CuMnNi6 [P4/mmm, tetragonal] by LDA => calculated VBM–CBM gap 0.00 eV
C14H10N4S4 [C2/m, monoclinic] by HSE06+D3(BJ) => calculated VBM–CBM gap 0.00 eV
Te2V [P63mc, hexagonal], (0001)-plane biaxial strain: +1.5% by HSE06 => calculated VBM–CBM gap 0.00 eV
TiRe2S4Se2 [P3m1], at 2 GPa by rev-vdW-DF2 => calculated VBM–CBM gap 0.00 eV